DFT results

Within r²SCAN, AmF$_6$Fr$_2$ (P$\bar{3}$m1) is found to have a shortest Am–F distance of 2.15 Å and a shortest Fr–F distance of 3.15 Å. C$_2$CaO$_6$Rb$_2$ (R$\bar{3}$m) was studied in r²SCAN, where its cell volume per atom equals 15 Å3/atom.